An O atom (bonded to 2 In and 1 Ga; 3.49 Å from the defect) at interstitial H (charge +1; as a hydroxyl; nearest metals Zn at 2.5 Å, Zn at 2.5 Å, In at 2.6 Å, In at 2.8 Å and In at 3.1 Å) in am-InGaZnO4 was studied in LAK on r2SCAN geometries (remark: such values missed their lab check; a learned potential made the glass; includes a lasting rearrangement of the glass), where its C_Q(¹⁷O) equals 5.83 MHz.